DFT results

| Compound | Symmetry | Method | Result |
|---|---|---|---|
| TiNbZn2 | No. 123 | DFT-r2SCAN | ε2^inter(3 eV) 18; ε2^inter(5 eV) 5.0 |
| Pu2O2Cl | No. 164 | DFT-r2SCAN | ΔHf -3.0 eV/atom |